Simulation summary

DD-r2SCAN + one-dimensional multiphonon theory with HSE06 coupling predicts that hafnium-site niobium adjacent to hafnium-site silicon (Nb<sub>Hf</sub>–Si<sub>Hf</sub>) in monoclinic hafnia (M<sub>tot</sub> = 1 μ_B at q = +2, M<sub>tot</sub> = 0 μ_B at q = +1) (remark: the same atoms are lower as another defect; the host also self-traps holes; from an extrapolated curve; such values missed their lab check badly, and real capture can be far faster) has a direct multiphonon hole capture cross-section at room temperature, charge state +1 of 6.3e-18 cm².
rev-vdW-DF2 gives SiH<sub>3</sub>CH<sub>3</sub>* on Si-terminated Mo<sub>3</sub>Si(110) precovered by CH<sub>3</sub>* at 7.4 nm⁻² (A = 1.35 nm²) (remark: the layer rearranges into a higher form than its reference, and a lower one may exist; the layer has a lower arrangement that the search missed) a shortest bond from adsorbate Si to surface Si of 2.43 Å, a d<sub>min</sub>(Si–Mo), adsorbate Si to surface Mo of 2.46 Å, a d<sub>min</sub>(H–Mo), adsorbate H to surface Mo of 1.79 Å, a d<sub>min</sub>(H–Si), adsorbate H to surface Si of 1.68 Å, a C–H bond length in the adsorbate of 1.10 Å and a C–Si bond length in the adsorbate of 1.88 Å.
rev-vdW-DF2 predicts that chd(ads) → cyclo[CH<sub>2</sub>CHCHCHCHCH](ads) + H(ads) on CH<sub>2</sub>CHCHCH<sub>2</sub>-precovered Ru(0001) (2.0 CH<sub>2</sub>CHCHCH<sub>2</sub> per nm²) (1.02 nm² cell, chd: 1,3-cyclohexadiene) (remark: the barrier may be too high, as the path starts above the reactants' lowest state) has a breaking C-H bond distance at the TS of 1.38 Å, a ν‡ (magnitude of the imaginary frequency, fixed slab) of 501 1/cm, a net adsorbate charge at the transition state from Bader analysis of -0.51 e and a ΔE<sub>ZPE</sub>‡ for the forward reaction of -0.13 eV.
optB88-vdW//rev-vdW-DF2 gives the reaction Si<sub>2</sub>Cl<sub>6</sub>* → 2 SiCl<sub>3</sub>* on Ni/Si-terminated NiSi(111) precovered with 6.9 CO per nm² (A = 1.16 nm²) (remark: the same calculation in rev-vdW-DF2 missed its lab check on clean surfaces' barriers; the surface itself rearranges; only an estimate, as no saddle converged; the clean surface's value is doubtful; it binds differently on the clean surface) a difference in gas-referenced transition-state energy between the covered and clean surfaces (covered − clean) of 1.66 eV.
HSE06-D3//r2SCAN+rVV10 gives CH<sub>4</sub> adsorption on fluorinated bixbyite Y<sub>2</sub>O<sub>3</sub>(111), F coverage 9.3 nm⁻² (not dissociated, surface concentration 0.52E14 cm-2) (remark: not checked against measurements; one of several forms of this termination) an adsorption energy (negative if bound) of -0.22 eV.
LDA predicts that the antipolar Pbca phase of ZrO<sub>2</sub> with Y substituted on 12.5% of the cation sites and 3.12% of the O sites vacant for charge compensation (epitaxially strained to the (111) plane of the polar phase at 0% biaxial strain, in its own lowest-energy orientation, single Zr<sub>28</sub>Y<sub>4</sub>O<sub>62</sub> SQS) (remark: not checked against measurements) has a shortest axis of the pseudocubic unit cell of 5.044 Å, a pseudocubic lattice parameter b<sub>pc</sub>, with a<sub>pc</sub> ≤ b<sub>pc</sub> ≤ c<sub>pc</sub> of 5.104 Å and a largest pseudocubic lattice parameter of 5.188 Å.
r2SCAN predicts that rhodium-site scandium (Sc<sub>Rh</sub>) in rhodium silicide (Pnma) has a QTAIM atomic charge q(Sc) of 1.53 e, a Sc magnetic moment of 0 Bohr magnetons, a defect relaxation volume of 8.5 Å^3, a minimum Sc-Si distance of 2.59 Å and a minimum Sc-Rh distance of 2.81 Å.
r2SCAN+rVV10 predicts that single layer SnGeSe<sub>2</sub> of SnS type (upper: Ge and Se, lower: Sn and Se) (relaxed from a polar start) (remark: not checked against measurements) has an E<sub>VBM</sub> referred to the vacuum level above, on the Γ–X path at 0.78 of its length from Γ of -5.053 eV and a CBM energy at the Y point referenced to the top-surface vacuum level of -3.712 eV.